Simulation summary

crystal; space group; case; theory; remark; result
the reaction SiH2Cl2* → SiH2Cl* + Cl* on Si/Ti-terminated Ti5Si3(0001); -; -; RPBE//rev-vdW-DF2; "its magnetic state may differ from rev-vdW-DF2's; the program warned about an electronic state; the barrier may be too low, as DFT didn't follow the whole path; it probably has a faster way to split"; "transition-state energy relative to the adsorbed reactant 0.06 eV; Ea,app (from the gas-phase reactant) -1.61 eV"
amorphous InGaZnO4 of low density (5.24 g/cm³); -; "O atom (bonded to 3 Ga; 3.22 Å from the defect) at interstitial H (charge -1; as a hydroxyl; nearest metals In at 2.6 Å, Zn at 2.6 Å, Ga at 3.0 Å, Ga at 3.0 Å and Ga at 3.1 Å)"; DFT-r2SCAN; "such values missed their lab check; a learned potential made the glass; metals trap two of the electrons, and in HSE06 such forms are almost never as stable as charge +1; the sign means little, as η is near 1"; "¹⁷O quadrupolar coupling constant C_Q 3.68 MHz; quadrupolar asymmetry parameter ηQ 0.91"
Mn_Mo in free-standing monolayer 2H-MoTe2; -; -; DFT-HSE06; such sites, shapes and spins missed their lab check; "Mn–Te bond length to the nearest neighbor (q = -2) 2.68 Å; Bader charge of the Mn atom in charge state -2 0.82 e"
Σ97 (5 5 12)[1-10] symmetric tilt grain boundary in bcc W; -; -; DFT-r2SCAN; not checked against measurements; interfacial work of separation 5.65 J/m^2
Si adatom on TiSi(110) (FeB prototype, Si-terminated); -; most stable rearrangement of the surface atoms found with 1×1 periodicity; RPBE; "the same calculation in r2SCAN missed its lab check on pure metals' adatoms; uses lower magnetic states in which it wasn't relaxed; this form of the face wouldn't be stable in equilibrium"; "hopping barrier along [001] 0.60 eV; Arrhenius activation energy for diffusion (formation + migration) in direction [001], stoichiometric material at 300 °C 1.02 eV"
reactant complex of the gas-phase reaction Si(CH3)3(N(CH3)2) + cyclo[OSiH2OSiH2] → Si(CH3)3(OSiH2OSiH2N(CH3)2); -; "singlet; second reactant: a molecular model of a siloxane ring of two Si; surface modeled: silica"; ωB97M-V//ωB97X-D3(BJ); not checked against measurements; enthalpy at 298 K with respect to the infinitely separated reactants -55.3 kJ/mol
otherwise H-covered Si(001) with a (2×1) reconstruction; -; "reaction SiHCl(g) → SiHCl* (addition to dangling bonds; the Si atom bridges the two sites) at the two atoms of one dimer (bare Ge and bare Ge), slab model with a 2.36 nm² lateral cell"; r²SCAN+rVV10; "this method missed its lab check on barriers; a barrierless path may exist"; "activation barrier relative to the adsorbed state 0.16 eV; TS energy vs. separated reactants -1.82 eV"
gas-phase dissociation AsCl2(NEt2)⁻ → AsCl(NEt2) + Cl⁻; -; -; ωB97M-V//ωB97X-D3(BJ); not checked against measurements; D(0 K) 1.08 eV
Y-doped 180° (010) domain wall (Y on the Hf site) in the polar orthorhombic Pca2_1 phase of HfO2; -; defect at (0, 0, 0) of the nonpolar prototype cell, charge state -1, one per 53 Å² of a wall that preserves the tetragonal pattern and polar-layer registry; r²SCAN+rVV10; -; "smallest Y bond length, most stable domain-wall configuration 2.15 Å; net Bader charge of Y at its preferred position at the wall 2.25 e; min. Y bond length (preferred domain) 2.15 Å; Bader partial charge of the yttrium atom in its preferred domain 2.25 e"
amorphous Al2O3 with 7.2 OH groups/nm²; -; O atom (bonded to C, and to Al of the surface) of intact adsorbed RuCpEt(CO)2, 0.90 nm⁻² coverage; PBEsol ΔSCF on r²SCAN+rVV10 geometries; "its lab check passed, but had no case like this; one small patch, and a learned potential made the glass; the surface is metastable, as it has a lower form"; "O 1s binding energy (referenced to the vacuum level of the adsorbate-free surface, calibrated to one measured line) 538.85 eV; O 1s binding energy shift relative to the substrate peak 2.81 eV"
the third intermediate in the aqueous cleavage of the Si-Ge bond of SiH2(GeH3)-GeH3 (a cluster model of SiGe) by HF2⁻ with NH4⁺; -; "3 further explicit waters, etchant at 1 mol/L, its parts already together, associative path; at this point: with the bond broken and a new group on the center"; B3LYP-D4/C-PCM; -; d(Si–Ge) for the bond to the leaving group 5.800 Å
beta-Si3N4; -; Al–C defect pair (AlSi–CSi), charge 0, spin 1/2, about C1 symmetry, nucleus: Al with 4 N at 1.81 to 1.93 Å, part of the defect, 3.33 Å from the atom with the most spin; r²SCAN on HSE06 geometries; the isotropic part lacks core polarization; "²⁷Al isotropic hyperfine coupling constant -4.92 MHz; ²⁷Al dipolar hyperfine coupling b (A∥ = a_iso + 2b) 0.46 MHz"
reaction of surface-bound NH3 with one bromine adatom that leaves NH2 and HBr adsorbed on the Mo/N-terminated (001) face of beta-phase Mo2N; -; -; harmonic transition-state theory on RPBE//rev-vdW-DF2; -; common logarithm of the rate constant of the back reaction in s⁻¹ per site, at 300 °C and unit coverages 11.5
an isolated pair of neutral Al and Te atoms; -; lowest electronic state found, relative to the separate atoms; scalar-relativistic PBE0; not checked against measurements; "interaction potential at an internuclear distance of 0.2 Å 11785.0 eV; interaction potential at an internuclear distance of 0.25 Å 7272.7 eV; interaction potential at an internuclear distance of 0.3 Å 4847.5 eV; interaction potential at an internuclear distance of 0.35 Å 3371.8 eV; interaction potential at an internuclear distance of 0.4 Å 2380.8 eV; interaction potential at an internuclear distance of 0.45 Å 1722.0 eV"
isolated neutral Cr–Pd atom pair; -; unrestricted formalism, lowest electronic state obtained; scalar-relativistic r²SCAN; -; "twice the total spin projection (2S_z) at 0.25 Å 2; twice the total spin projection (2S_z) at 0.3 Å 0.00; twice the total spin projection (2S_z) at 0.35 Å 0.00; twice the total spin projection (2S_z) at 0.4 Å 2; twice the total spin projection (2S_z) at 0.45 Å 2; twice the total spin projection (2S_z) at 0.5 Å 2"
interstitial O in amorphous In-Ga-Zn oxide (In:Ga:Zn = 1:3:6); -; at a site where it rests at charge 0 as a peroxide ion, with O bonded to Ga at 1.95 Å, Zn at 2.00 Å, Zn at 2.23 Å, and O bonded to In at 2.31 Å, In at 2.36 Å, Fermi level at the conduction band minimum, against ½O2; HISS; "a learned potential made the glass; not checked against measurements, and a related check on crystals missed; a single hole may be bound too weakly; one site in one model"; E^f (q = -1) 0.08 eV
monoclinic ZrO2; P21/c; vacancy of O next to a vacancy of O, charge -1, spin 1/2, on the O site with 4 Zr at a mean 2.21 Å and the O site with 4 Zr at a mean 2.21 Å, about Ci symmetry, nucleus: Zr with 5 O at 2.06 to 2.26 Å, with the most spin, mean of 2 alike; r²SCAN on HSE06 geometries; -; N↑ − N↓ in the atom's Voronoi cell 0.281 electrons
Pd at the Σ9 (114)[1-10] symmetric tilt grain boundary in bcc Mo; -; one solute atom per 0.84 nm²; RPBE; only its sign in r2SCAN was checked against measurements; Rice-Wang change in work of separation per solute atom, solute left in its as-cleaved position (negative if embrittling) -0.91 eV
[Ti(C6H5O)(OH)3(H2O)] dissolved in water; -; "distorted trigonal bipyramidal, singlet, ligand bound by 1 phenolic O; ligand, in any protonation state: phenolate"; B3LYP-D4/C-PCM with no outer waters; -; highest harmonic frequency 3824 cm^-1
amorphous HfO2 with 6.7 OH/nm²; -; "reaction [C6H13S]* + Hf(NMe2)4 → NMe2* + [C6H13S]Hf(NMe2)3 (Hf(NMe2)4 = tetrakis(dimethylamido)hafnium) at a full inhibitor layer of hexanethiol (bound by HexSH + OH* → C6H13S* + H2O; 4.2 per nm²), 1.19 nm² of surface per supercell"; optB88-vdW//r²SCAN+rVV10; "not checked against measurements; one patch of a glass that a learned potential made; the separated products may be too high"; overall energy change of reaction from isolated reactants to isolated products 1.92 eV
trivalent silicon defect bonded to three carbon atoms near the interface of SiO2 on the polar faces of 4H-SiC; -; 0.8 Å into the 4H-SiC from interface 1, the Si face, (0001), of 4H-SiC against SiO2, total charge +1, reaction: Si-H + H on an anion → bare Si + H2; DFT-HSE06; "one path at one site in one model; the H2 is bound to the site; this method missed its lab check"; "forward activation energy 0.90 eV; activation energy for the reverse reaction, Ea,r 0.33 eV; reaction energy, ΔE 0.57 eV"
isolated neutral Sc–Zn atom pair; -; lowest-lying state found, measured from the free-atom dissociation limit; scalar-relativistic CCSD(T); not checked against measurements; "interaction potential at an internuclear distance of 0.5 Å 1134.6 eV; interaction potential at an internuclear distance of 0.6 Å 597.1 eV; interaction potential at an internuclear distance of 0.7 Å 341.2 eV; interaction potential at an internuclear distance of 0.8 Å 209.6 eV; interaction potential at an internuclear distance of 0.9 Å 134.6 eV; interaction potential at an internuclear distance of 1 Å 87.91 eV"
gaseous SiCl3(OiPr)⁻; -; doublet, anion of: trichloro(isopropoxy)silane; ωB97X-D3(BJ); -; "charge on the Si atom from Hirshfeld population analysis (HPA) 0.22 e; least positive Hirshfeld partial charge among the chlorine atoms -0.34 e; max. Hirshfeld charge on one Cl atom -0.24 e; net Hirshfeld charge on the OiPr ligand -0.29 e; Hirshfeld spin on Si 0.53; lowest integrated spin density on a single Cl atom (Hirshfeld partitioning) 0.06"
the gas-phase dissociative ionization e⁻ + CHF2CHF2 → CHF2⁺ + CHF2 + 2 e⁻; -; parent molecule: 1,1,2,2-tetrafluoroethane; PBE0-D3(BJ)//ωB97X-D3(BJ); -; Eth (thermochemical, 0 K) 12.57 eV